Computed values

formula; space group; case; functional; result
L21 Co2MnGa; -; -; DFT-PBEsol; average volume per atom 11.3 Å^3/atom
cubic In4SbP3; P-43m, #215; using the In4SbAs3 cell parameters; SevenNet-l3i5 (machine-learned potential); K_0 33 GPa